Computed values

Compound & Space group & Theory & Energy given off on taking up N2 [eV per molecule] & Mass that the first step takes up as N2 [%] \\
\hline
Sc₄Os₇Ge₆ & Im-3m & r2SCAN meta-GGA & 4.81 & 0.7 \\
β′-Mg₉Si₅ & - & r2SCAN meta-GGA & 5.17 & 7.8 \\
Mn₇Co & Im-3m & r2SCAN meta-GGA & 3.10 & 3.9 \\
Mn2CoGe & Imm2 & r2SCAN meta-GGA & 2.53 & 2.9 \\
YMn₈Fe₄ & Cm & r2SCAN meta-GGA & 6.84 & 1.9 \\
Mn₅Co₂ & R-3m & r2SCAN meta-GGA & 3.02 & 1.2 \\
TaGa₃ & I4/mmm & r2SCAN meta-GGA & 3.77 & 3.6 \\
Ta3Ge & I-4 & r2SCAN meta-GGA & 5.61 & 1.5 \\